Simulation summary

| formula | symmetry | case | method | result |
|---|---|---|---|---|
| HfPt₂S₆ | R-3, No. 148 | - | HSE06+D3 | calculated lowest direct bandgap 2.357 eV |
| Ti2MoSb | P4/mmm | (110) surface, 7.2 Å film | HISS | work function φ 4.41 eV |